Calculated properties

With DFT-r2SCAN, we obtain for tetragonal ZnIn<sub>2</sub>Ga<sub>9</sub> (No. 123) a width of the hyperbolic region of 0.00 eV and an interband ε<sub>2</sub> averaged over 800–2500 nm of 90.

With DFT-r2SCAN, we obtain for monoclinic IrSbAs (No. 14) a CBM effective mass of 0.44 m0.

Calculations on FrNaH2 (P4/nmm) with DFT-r2SCAN yield an average Bader volume per Fr atom of 45.6 Å³, an average Bader volume per Na atom of 10.2 Å³ and an average Bader volume per H atom of 18.9 Å³.

Calculations on tetragonal Sc<sub>2</sub>AgAl (No. 123) with DFT-r2SCAN yield a closest Sc–Ag contact distance of 2.94 Å and a closest Sc–Al contact distance of 2.96 Å.

Calculations on rhombohedral LaCuAu<sub>4</sub>Ga<sub>2</sub> (No. 166) with DFT-r2SCAN yield a L* value of 83, a CIE a* of -1, a b* of 9 and a CIELAB chroma C* of 9.

With r²SCAN+rVV10, we obtain for triclinic C<sub>9</sub>H<sub>14</sub>N<sub>4</sub>O (No. 2) a C<sub>44</sub> of 9.3 GPa, a C<sub>55</sub> of 11.5 GPa, a C<sub>66</sub> of 7.8 GPa, a C<sub>14</sub> of -3.7 GPa, a C<sub>15</sub> of 6.5 GPa and a C<sub>16</sub> of -2.9 GPa.

With DFT-r2SCAN, we obtain for cubic ordered Hf<sub>0.5</sub>Zr<sub>0.5</sub>Co (No. 225) an interband imaginary permittivity ε″ at 3 eV of 19 and an interband imaginary permittivity ε″ at 5 eV of 13.

With r²SCAN+rVV10, we obtain for ZnAl4S7 (Pmn21) an average QTAIM charge of Zn of 0.96 e, an average QTAIM charge of Al of 2.35 e and an average QTAIM charge of S of -1.48 e.

Calculations on CrMnPd4Ga2 (P4/mmm) with DFT-r2SCAN yield a Cr local moment of -3.55 μB and a Mn local moment of 4.09 μB.

Calculations on monoclinic Ba<sub>6</sub>Pd<sub>2</sub>As (No. 12) with r²SCAN+rVV10 yield a total magnetic moment per atom of 0.1 μ_B/atom.

With DFT-r2SCAN, we obtain for Heusler Au<sub>2</sub>MnIn an average QTAIM charge of Au of -0.86 e, an average QTAIM charge of Mn of 0.97 e and an average QTAIM charge of In of 0.75 e.

Calculations on monoclinic PtAsP (No. 14) with DFT-r2SCAN yield a C<sub>11</sub> of 324 GPa, a C<sub>12</sub> of 75.1 GPa, a C<sub>13</sub> of 71.0 GPa, a C<sub>22</sub> of 372 GPa, a C<sub>23</sub> of 71.3 GPa and a C<sub>33</sub> of 336 GPa.

With DFT-r2SCAN, we obtain for La3RhPd2In3 (P-62m) a ρλ figure of merit along the worst transport axis of 20.7 ×10⁻¹⁶ Ω m².

With DFT-r2SCAN, we obtain for tetragonal manganese aluminum boride (No. 127) a N_3d(E<sub>F</sub>) of Mn in states/(eV·Mn atom) of 0.35, a N_3p(E<sub>F</sub>) of Al in states/(eV·Al atom) of 0.018 and a N_2p(E<sub>F</sub>) of B in states/(eV·B atom) of 0.024.

Calculations on tetragonal LaMoRuP<sub>2</sub> (No. 119) with DFT-r2SCAN yield a Ru 4d orbital occupancy per atom of 7.5, a normalized first moment of the occupied Ru 4d projected density of states about E<sub>F</sub> of -2.77 eV, a P 3p orbital occupancy per atom of 3.4 and a normalized first moment of the occupied P 3p projected density of states about E<sub>F</sub> of -4.48 eV.

Calculations on Ti2OF5 (P3221) with r²SCAN+U yield an effective valence band density of states (300 K) of 3.2e+20 cm⁻³ and a spacing between the uppermost valence band and the next one of like spin of 0.02 eV.